1. NiAuAgIn₂ (112̄0) surface [P3m1], film 8.8 angstroms in thickness: optB86b-vdW (remark: doubtful: it includes the strain energy of another functional's geometry) E_surf 1.02 J/m^2
2. GaAl2P2Sb [Cm], (010) surface, 8.0 Å film: MACE-MPA-0 (machine-learned potential) E_surf 0.61 J/m^2
3. Na₄SnSe₄ (1 0 1) surface [P4̄2₁c], film 10.8 angstroms in thickness: HSEsol (remark: doubtful: it includes the strain energy of another functional's geometry) E_surf 0.26 J/m^2
4. Sr₂SnS₃ (0 0 1) surface [C2/c], film 15.9 angstroms in thickness: PET-OMat-S (machine-learned potential) E_surf 0.39 J/m^2
5. NiCu5 [Amm2], (010) surface, 6.3 Å film: MACE-MPA-0 (machine-learned potential) E_surf 1.62 J/m^2
6. TiNb₄ (1 0 0) surface [C2/m], film 6.7 angstroms in thickness: r²SCAN E_surf 2.51 J/m^2
7. Ni₂Se₃ (0001) surface [R3̄c], film 13.0 angstroms in thickness: r²SCAN (remark: doubtful: it includes the strain energy of another functional's geometry) E_surf 0.18 J/m^2
8. Hf₃PtCu₂Zn₃ (101̄0) surface [P6̄2m], film 5.9 angstroms in thickness: r²SCAN E_surf 2.27 J/m^2
9. InAu₂Sb (112̄0) surface [R3̄m], film 6.3 angstroms in thickness: r²SCAN (remark: doubtful: the cell's symmetry or starting geometry may have kept it from a lower structure) E_surf 0.68 J/m^2
10. Sr₂RuH₆ (1 1 0) surface [Fm3̄m], film 10.6 angstroms in thickness: GGA-PBEsol E_surf 0.76 J/m^2
11. TiTaIn₂ (1 1 0) surface [P4/mmm], film 6.2 angstroms in thickness: GGA-PBEsol E_surf 1.51 J/m^2
12. LaNi₄Si₂ (1 0 1) surface [I4/mcm], film 10.3 angstroms in thickness: GGA-PBEsol E_surf 1.80 J/m^2
13. ordered AlP₀.₂Sb₀.₈ (112̄0) surface [R3m], film 6.4 angstroms in thickness: DFT-LDA (remark: doubtful: it includes the strain energy of another functional's geometry) E_surf 0.76 J/m^2
14. W₂Mo (1 0 1) surface [I4/mmm], film 11.9 angstroms in thickness: GGA-PBEsol E_surf 3.94 J/m^2
15. Mo2P3As [Cm], (010) surface, 9.4 Å film: GGA-PBEsol E_surf 2.44 J/m^2
16. Pd₅Ge (1 1 0) surface [C2/m], film 13.3 angstroms in thickness: r²SCAN E_surf 1.42 J/m^2
17. LaPdGeN (1 0 0) surface [P4/nmm], film 7.9 angstroms in thickness: vdW-DF-cx (remark: doubtful: it includes the strain energy of another functional's geometry) E_surf 1.31 J/m^2
18. TiNb₂Zn₆ (101̄0) surface [P6/mmm], film 12.6 angstroms in thickness: WC (remark: doubtful: it includes the strain energy of another functional's geometry) E_surf 2.16 J/m^2
19. MgV₄S₈ (0 0 1) surface [F4̄3m], film 9.7 angstroms in thickness: HISS (remark: doubtful: it includes the strain energy of another functional's geometry) E_surf 0.10 J/m^2
20. Fe₆ZrGe₄ (0001) surface [R3̄m], film 13.1 angstroms in thickness: GGA-PBEsol (remark: not the ground state) E_surf 1.74 J/m^2
21. Ca₄Ag₂Ga (101̄1) surface [R3̄m], film 8.8 angstroms in thickness: MACE-MPA-0 (machine-learned potential) E_surf 0.55 J/m^2
22. Mg₂In₇ (0001) surface [P3̄1m], film 7.3 angstroms in thickness: r²SCAN E_surf 0.53 J/m^2
23. Zr2RhAu6 [C2/m], (010) surface, 7.7 Å film: SCAN+rVV10 (remark: doubtful: it includes the strain energy of another functional's geometry) E_surf 1.87 J/m^2
24. MgHg4SeTe4 [Imm2], (100) surface, 9.1 Å film: DFT-LDA (remark: doubtful: it includes the strain energy of another functional's geometry) E_surf 0.29 J/m^2